DFT results

With LDA, we obtain for In6ScBN8 (space group P-42m) (remark: doubtful: it includes the strain energy of another functional's geometry) an enthalpy of formation of -0.62 eV atom⁻¹.

Calculations on InScAl2N4 (space group P3m1) (under 3 GPa) with PBE yield a static relative permittivity of 11.1.

Calculations on GaAlNAs (space group P3m1) ((0001) in-plane biaxial strain of +2%, no out-of-plane cell relaxation) with SevenNet-0 (machine-learned potential) yield a lowest optical phonon frequency at Γ (imaginary shown as negative) of 87.90 cm-1.

Calculations on Mo3Ge2Si4 (space group Fmm2) with MACE-MPA-0 (machine-learned potential) yield a volume of 14.1 Å3/atom.